DFT results

When a Ga atom (bonded to 5 O; 2.32 Å from the defect) at an O vacancy holding one H (charge +1; as H on metal; the missing O was bonded to 4 Ga; nearest metals Ga at 1.9 Å, Ga at 2.2 Å, Ga at 2.3 Å, Ga at 2.5 Å and Ga at 3.3 Å) in amorphous In-Ga oxide (In:Ga = 1:5) is calculated with LAK on r2SCAN geometries (remark: such values missed their lab check; a learned potential made the glass), the C_Q(⁷¹Ga) is -16.4 MHz. We ran LAK on r2SCAN geometries on a Ga atom (bonded to 4 O; 2.91 Å from the defect) at an O vacancy with one H 3.0 Å away (charge -1; as H on metal; the missing O was bonded to 2 Ga and 2 Zn; the metals nearest to the vacant site are Ga at 1.1 Å, Ga at 1.7 Å, Zn at 2.5 Å, Ga at 3.2 Å and Zn at 3.4 Å) in amorphous Ga-Zn oxide (Ga:Zn = 2:1) (remark: such values missed their lab check; a learned potential made the glass; metals trap two of the electrons; includes a lasting rearrangement of the glass) and found that its C_Q(⁷¹Ga) is -10.4 MHz. We ran HSE06 on r2SCAN geometries on a Ga atom (bonded to 4 O; 2.85 Å from the defect) at an O vacancy holding one H (charge -1; as H on metal; the missing O was bonded to 3 Ga; nearest metals Ga at 1.4 Å, Ga at 1.5 Å, Ga at 2.6 Å, Ga at 2.8 Å and Ga at 3.4 Å) in Ga<sub>2</sub>O<sub>3</sub> in the amorphous phase (remark: such values missed their lab check; a learned potential made the glass; the structure isn't a minimum in HSE06; metals trap two of the electrons; the sign means little, as η is near 1) and found that its C_Q(⁷¹Ga) is 11.6 MHz. When a Ga atom (bonded to 6 O; 3.99 Å from the defect) at an O vacancy with one H 2.3 Å away (charge -1; as H on metal; the missing O was bonded to 1 In, 2 Ga and 1 Zn; the metals nearest to the vacant site are Ga at 1.6 Å, In at 1.7 Å, Ga at 2.5 Å, Zn at 2.6 Å and In at 3.7 Å) in amorphous In-Ga-Zn-O (In:Ga:Zn = 1:2:1) is calculated with HSE06 on r2SCAN geometries (remark: such values missed their lab check; a learned potential made the glass; metals trap two of the electrons, and in HSE06 such forms are almost never as stable as charge +1), the C_Q(⁷¹Ga) is 20.6 MHz.